First-principles data

## a single Cu adatom at an A step (with a square microfacet), with In in every second site of its edge, of Cu(111)
transition-state theory on RPBE with r2SCAN+rVV10's prefactor results
remark: the same calculation in r2SCAN+rVV10 missed its lab check on barriers; the adatom is metastable, as it's lower once it enters or rearranges the surface; the added element's arrangement is assumed
single-path rate of adatom descent at the step via the hopping mechanism at 25 °C: 130000 s⁻¹
single-path rate of adatom descent at the step via the hopping mechanism at 100 °C: 4.6e+06 s⁻¹
single-path rate of adatom descent at the step via the hopping mechanism at 250 °C: 2.6e+08 s⁻¹
single-path rate of adatom descent at the step via the hopping mechanism at 400 °C: 2.4e+09 s⁻¹

## single Mo adatom at an A step (with a square microfacet) of Ru(0001)
transition-state theory on PBEsol results
remark: the same calculation in r2SCAN+rVV10 missed its lab check on barriers
single-path rate of adatom descent at the step via the hopping mechanism at 25 °C: 4.9e-07 s⁻¹
single-path rate of adatom descent at the step via the hopping mechanism at 100 °C: 0.0028 s⁻¹
single-path rate of adatom descent at the step via the hopping mechanism at 250 °C: 55 s⁻¹
single-path rate of adatom descent at the step via the hopping mechanism at 400 °C: 13000 s⁻¹